Calculated properties

When S dopant at the fcc-Cu Σ7(111) twist GB (substituting on the most compressed Cu site, one solute atom per 1.16 nm²) is calculated with DFT (r2SCAN) (remark: this method missed its lab check), the solute binding energy relative to a substitutional site in bulk Cu, negative if bound is -0.02 eV.